PET-MAD-S 1.6 (machine-learned potential) predicts that CdZn3Se4 (space group P3m1) has a bulk modulus K of 56 GPa.
DFT-PBEsol predicts that NaAgCl2 (space group P4/mmm) (+2.4% biaxial strain in the (110) plane) has a mean atomic volume of 21.4 Å³ per atom.